At the PBEsol level, a (001) film of WCr (about 13 Å thick ({110} on the underlying cubic axes), with Ti for the outermost Cr) shows a mean nearest-neighbour distance of 2.588 Å, a thickness t measured between outermost atomic centres of 10.85 Å and a minimum distance d_min from a substitution site to any atom in the rest of the slab of 2.601 Å.

According to r2SCAN, the Fe4Si2Zr(001) surface [P42/mnm] (9.2 Å thick) has a mean nearest-neighbour distance of 2.425 Å, a slab thickness d between the centres of the outermost atoms of 7.853 Å and a minimum interatomic distance of 2.343 Å.

According to HSE06+D3, a 2D form of Bi2CaS4 [R-3m] (1L) has a mean nearest-neighbour distance of 2.761 Å, a thickness t measured between outermost atomic centres of 9.863 Å and a unit-cell parameter a of 4.009 Å.

According to r2SCAN, the (100) surface of KTlCu2Cl4 [I222] (11.0 Å film) has a mean nearest-neighbour distance of 2.381 Å, a slab thickness d between the centres of the outermost atoms of 10.11 Å and a minimum interatomic distance of 2.111 Å.

At the r2SCAN level, the Al5Pd6(001) surface [Immm] (19.3 Å thick) shows a mean nearest-neighbour distance of 2.574 Å, a slab thickness d between the centres of the outermost atoms of 17.27 Å and a minimum interatomic distance of 2.489 Å.

At the r2SCAN level, the AgLa2Mg4Pt(010) surface [Amm2] (11.0 Å thick) shows a mean nearest-neighbour distance of 2.809 Å, a slab thickness d between the centres of the outermost atoms of 8.954 Å and a minimum interatomic distance of 2.653 Å.

According to PBEsol, the Ge2NbNi(100) surface [P4/nmm] (11.0 Å thick) has a mean nearest-neighbour distance of 2.474 Å, a slab thickness d between the centres of the outermost atoms of 9.336 Å and a minimum interatomic distance of 2.282 Å.

According to r2SCAN, the Ge2PtTi(010) surface [Pmc21] (19.3 Å thick) has a mean nearest-neighbour distance of 2.535 Å, a slab thickness d between the centres of the outermost atoms of 17.52 Å and a minimum interatomic distance of 2.445 Å.

According to r2SCAN, the B2Ga2InSb5(11-20) surface [R3m] (4.1 Å thick) has a mean nearest-neighbour distance of 2.385 Å, a slab thickness d between the centres of the outermost atoms of 3.163 Å and a minimum interatomic distance of 2.188 Å.

According to HSE06, the (110) surface of KF [Pm-3m] (6.7 Å film) has a mean nearest-neighbour distance of 2.761 Å, a slab thickness d between the centres of the outermost atoms of 4.505 Å and a minimum interatomic distance of 2.751 Å.

At the PBEsol level, the GePd2Si(100) surface [P21] (9.8 Å thick) shows a mean nearest-neighbour distance of 2.460 Å, a slab thickness d between the centres of the outermost atoms of 8.472 Å and a minimum interatomic distance of 2.384 Å.

According to r²SCAN+D3(BJ), a 2D form of ReTe4W [P-1] (2 ML) has a mean nearest-neighbour distance of 2.692 Å, a thickness t measured between outermost atomic centres of 11.34 Å and an average spacing between adjacent layers of 7.102 Å.